Simulation summary

[r2SCAN] NaH (space group Fm-3m), (0 0 1) slab, 7.2-Å-thick slab: surface energy σ = 0.26 J/m2
[HSEsol] ordered HfSe₀.₂₅S₁.₇₅, isolated sheet: electron affinity = 5.05 eV
[r2SCAN] HfTiGe2Si2 (space group F222): electronic density of states near the Fermi level (within about 0.4 eV) = 0.324 states/eV per atom
[PBE+D3(BJ)] ZrHf₂S₃Se₃ (space group Cm): incompressibility = 37 GPa